{"formula": "Cd2SeTe(001) contacted by Sm", "xc": "r2SCAN", "interface energy [J/m²]": -3.02}